DFT results

1. single In interstitial in densified amorphous SiO2, charge state +1, averaged over the lowest-energy site in each cell: r2SCAN (remark: the glass is a bond-switching model) Bader partial charge of indium 0.92 e, total magnetic moment 0.0 Bohr magnetons
2. β-Si3N4 in P63/m, no. 176, Os_{Si} defect, charge +1, spin 1/2, about Cs symmetry, nucleus: N with 2 Si at 1.75 Å and 1 Os at 1.96 Å, 1.96 Å from the atom with the most spin: HSE06 ¹⁴N HFC principal value A_ii (lowest in magnitude) -1.83 MHz, intermediate-magnitude principal value of the ¹⁴N hyperfine tensor -5.25 MHz, largest-magnitude principal value of the ¹⁴N hyperfine tensor -6.56 MHz, core-polarization contribution to the ¹⁴N isotropic hyperfine coupling constant -0.38 MHz
3. gas-phase dissociative ionization e⁻ + Ti(NMe2)3(OSiH3) → Ti(NMe2)2(OSiH3)⁺ + NMe2 + 2 e⁻: ωB97M-V//ωB97X-D3(BJ) (remark: not checked against measurements) 0 K thermochemical threshold energy 9.42 eV
4. non-crystalline Ga-Zn oxide of metal composition Ga:Zn = 1:2, O atom (bonded to 2 Ga and 1 Zn; 2.82 Å from the defect) at an O vacancy holding one H (charge +1; as H on metal; the missing O was bonded to 3 Ga; nearest metals Ga at 1.8 Å, Ga at 1.9 Å, Ga at 2.5 Å, Zn at 3.4 Å and Zn at 3.6 Å): HSE06 on r²SCAN geometries (remark: such values missed their lab check; a learned potential made the glass; includes a lasting rearrangement of the glass) ¹⁷O QCC (C_Q) 6.39 MHz
5. Se at the site of a nitrogen dangling bond with three Ga neighbours, near the interface of Si3N4 grown on the polar faces of GaN, interface 2 (Si3N4 on N-polar GaN(000-1)), 1.0 Å into the GaN: HISS (remark: one site in one model; shallow levels aren't counted) equilibrium trap charge state with the Fermi level at E_v of GaN 2 e, q (E_F at GaN CBM) 0.00 e
6. WN in Pm-3m, no. 221, Sb_{i} defect: optB86b-vdW on r²SCAN geometries (remark: not checked against measurements; it pushes an atom of W off its site) heat of solution of Sb from bulk antimony 5.35 eV
7. hafnium-doped 2H-MoTe2 (P63/mmc) at a doping level of 5.4×10²⁰ atoms/cm³ (4.17% Mo-site substitution), 3D bulk layered phase, charge-neutral ordered dopants, undoped r2SCAN+rVV10 cell, mm2 dopant site, no spin-orbit: LAK on r²SCAN+rVV10 geometries (remark: not checked against measurements; another form is close in energy, and other methods may prefer it) magnetic moment per dopant atom 2 Bohr magnetons, on-site magnetic moment of hafnium 0.08 Bohr magnetons, spin moment on the atoms adjacent to Hf -0.10 Bohr magnetons
8. surface step Al(CH3)3(ads) → Al(CH3)2(ads) + CH3(ads) on Al/Ir-terminated IrAl(110) with a preadsorbed CH3 coverage of 7.8 nm⁻², periodic surface cell of 1.02 square nanometres: harmonic transition-state theory on RPBE//rev-vdW-DF2 (remark: an adsorbed state may be short-lived; the surface itself rearranges; the layer rearranges into a higher form than its reference, and a lower one may exist; getting through the layer probably has a higher barrier; no saddle was found on the path) log10 k_b (s⁻¹ per site, unit coverages) at 300 °C 8.5